SrCu₂O₂ [I4₁/amd], temperature: 300; PET-MAD, anharmonic (SCPH), on a structure that the potential relaxed and DFT didn't; degree of anharmonicity σ at 300 K from SCPH with a machine-learning interatomic potential, neglecting zero-point vibrations 0.25